Computed values

BaCuPbO4 (I4mm), biaxially strained by +0.75% in the (100) plane by DFT-PBEsol → volume 13.8 Å³ per atom